First-principles data

| compound | symmetry | method | E_form [eV per atom] | observed |
|---|---|---|---|---|
| AcMnSi | P4/nmm, #129 | r2SCAN | -0.53 | - |
| K2Mn2S3 | P21/m | PBE | -0.97 | - |
| GeLaMn6O12 | P-1, #2 | r2SCAN | -2.26 | - |
| AlBrO | Pmmn, #59 | r²SCAN+rVV10 | -2.38 | - |
| Cd3Mg | R-3m, #166 | r2SCAN | -0.02 | Cd3Mg (P63/mmc): formation enthalpy = -20.8 kJ/mol (298 K) |
| HfSb3SnZr4 | C2/m, #12 | r2SCAN | -0.71 | - |
| MoN2Br2 | C2/m | r2SCAN | -0.47 | - |
| Fe2GeSi | P21 | r2SCAN | -0.05 | - |
| AlBaF6Na | F-43m, #216 | PBE | -3.50 | - |
| RuSc2Si | Fm-3m, #225 | PBE | -0.59 | - |
| GeLi2O3 | P-1, #2 | r2SCAN | -2.11 | - |
| AgRuF7 | P21/m | r²SCAN+rVV10 | -1.76 | - |
| BaBr6InLu | P-31c, #163 | PBE | -1.70 | - |
| Cs3MgCl5 | I4/mcm | PBE | -2.01 | - |
| GeLi8Mg | P4/nmm, #129 | PBE | -0.13 | - |
| GaO3V | R-3, #148 | r²SCAN+rVV10 | -2.40 | - |
| Bi4MgTe7 | P-3m1, #164 | r²SCAN+rVV10 | -0.39 | - |
| SiO2 | I-42d | LDA | -3.05 | SiO2 (α): formation enthalpy = -910.86 kJ/mol (298 K) |
| In2Po4Ra | P4/nbm, #125 | r2SCAN | -0.77 | - |
| HoNi2Si2 | I4/mmm, #139 | r2SCAN | -0.88 | - |
| As3Fe3Ge4 | R-3m, #166 | r2SCAN | 0.12 | - |
| BeNa2O12Si5 | C2221, #20 | r2SCAN | -2.87 | - |
| AgCl6Li2Lu | P312, #149 | r2SCAN | -1.95 | - |
| NbCl4 | Immm | PBE | -1.35 | NbCl4 (C2/m): formation enthalpy = -695 kJ/mol, or -1.441 eV/atom (298 K) |
| CoFe | P4/nmm, #129 | r2SCAN | -0.19 | - |
| F12Fe2Mn3 | R-3, #148 | r²SCAN+U | -2.76 | - |
| LiNiSi2 | Cmcm, #63 | r2SCAN | -0.40 | - |
| Ba4CaIn2Sb | I4/mcm, #140 | PBEsol | -0.57 | - |
| GaInMgTe4 | I-4, #82 | r²SCAN+rVV10 | -0.59 | - |
| CoHf4P | P4/mcc, #124 | r2SCAN | -0.61 | - |
| Cu5O10Sr4 | P-1, #2 | r²SCAN+rVV10 | -1.79 | - |
| AuO2Rb | Cmcm, #63 | PBE | -0.81 | - |